First-principles data

compound  symmetry  system  theory  density [g/cm^3]  atomisation energy per atom [eV/atom]  total DOS at the Fermi energy [per eV per atom]
Ti$_{5}$Nb$_{2}$In$_{2}$B$_{10}$  P$\bar{6}$m2  nonmagnetic calculation  DFT (PBE)  6.02  6.49  0.24